DFT results

r2SCAN meta-GGA run on non-crystalline InGaZnO4, Ga atom (bonded to 5 O; 3.00 Å from the defect) at interstitial H (charge -1; as H on metal; nearest metals Zn at 1.7 Å, In at 2.1 Å, Zn at 2.9 Å, Ga at 3.0 Å and In at 3.2 Å) (remark: such values missed their lab check; a learned potential made the glass; usually not the lowest form at this charge; includes a lasting rearrangement of the glass) finished: quadrupole coupling C_Q of ⁷¹Ga = 7.7 MHz, field-gradient asymmetry η = 0.51